First-principles data

1. B2 CuZn, (001) top surface, current in that plane and perpendicular to [100], single crystal with fully diffuse surfaces: r2SCAN + a Boltzmann size-effect model (remark: not checked against measurements; its bulk resistivity comes from a calculation that missed its lab check) thin-film resistivity at 295 K (5 nm thick) 10.6 μΩ cm, thin-film resistivity at 295 K (10 nm thick) 7.42 μΩ cm, thin-film resistivity at 295 K (20 nm thick) 5.67 μΩ cm
2. adsorbate-free W (110) facet, surface W atom (bonded to 10 W, and to N and C of the adsorbate; 0.1 Å above the adsorbate-free surface's top heavy atom) beside reacted Hf(NMe2)4 (split into C8H23HfN4 (on W) and H (on W)), coverage 0.88 per nm²: r2SCAN on r2SCAN+rVV10 geometries (remark: other products may be lower) Bader charge of W (ground state) 0.23 e, Bader charge of W (with the core hole, counting its charge) -0.37 e
3. amorphous InGaZnO4 of low density (5.24 g/cm³), Ga atom (bonded to 5 O; 2.85 Å from the defect) at an O vacancy holding two H (charge +2; as one H on metal and a hydroxyl; the missing O was bonded to 2 Ga and 2 Zn; nearest metals Ga at 1.8 Å, Ga at 1.9 Å, Zn at 2.6 Å, Zn at 3.4 Å and Zn at 3.6 Å): HSE06 on r2SCAN geometries (remark: such values missed their lab check; a learned potential made the glass; includes a lasting rearrangement of the glass; the sign means little, as η is near 1) quadrupole coupling C_Q of ⁷¹Ga 22.0 MHz
4. non-crystalline In–Ga–Zn oxide with [In]:[Ga]:[Zn] = 5:1:3, O atom (bonded to 3 In; 3.27 Å from the defect) at interstitial H (charge -1; as H on metal; nearest metals In at 2.0 Å, In at 2.1 Å, In at 2.3 Å, Zn at 2.8 Å and Ga at 3.4 Å): DFT-r2SCAN (remark: not checked against measurements; a learned potential made the glass; usually not the lowest form at this charge; without the cell's charged background, about 0.2 eV higher per unit of positive charge; with the core hole its sign may differ) initial-state O 1s binding-energy shift (relative to its element's mean in the defect-free film) -0.43 eV, initial-state O 1s binding-energy shift (relative to the same atom without the defect) 0.09 eV